Calculated properties

LAK predicts that SiGe3C2O2S2 [P1] (remark: doubtful: it includes the strain energy of another functional's geometry) has an energy of mixing from Ge2COS and Si2COS in the Cc structure of -10.98 meV/atom.